Computed values

Within PET-OMAD-S (machine-learned potential), LuMoN3 (Ama2) is found to have a lowest q = 0 optical phonon frequency ν_opt (minus sign if imaginary) of 74.64 cm⁻¹. zinc metasilicate (Cmcm, No. 63) was studied in r²SCAN, where its formation energy equals -2.22 eV per atom. As measured, ZnSiO3 (orthorhombic, Pbca) has a formation enthalpy of -1232 kJ/mol. tetragonal SrHfO3 (I4/mcm) (+0.75% uniaxial strain along [110]) was studied in r²SCAN, where its volume equals 13.7 A^3/atom. NiCu4Ag4 (I4/mmm, No. 139) was studied in HSE, where its DOS near E_F (about ±0.2 eV) equals 0.240 states/eV per atom. Within PET-OMat-S (machine-learned potential), PtN2 (Pa-3) (+1.5% uniaxial strain along [001]) is found to have a strain-induced change in total energy of 4.079 meV per atom and a tension-positive uniaxial stress of 9.103 GPa. Ga5P2As2Sb (C2) was studied in GFN1-xTB (tight binding) (remark: without LO-TO splitting), where its ω_max(Γ) equals 314 cm⁻¹. Within HSE, Au3In2 (P-3m1) (remark: doubtful: it includes the strain energy of another functional's geometry) is found to have a formation energy of -0.20 eV per atom. SiCl3 (R-3, No. 148) (at 1.5 GPa) was studied in HSE06+D3, where its (V − V_0)/V_0 equals -15.42 %.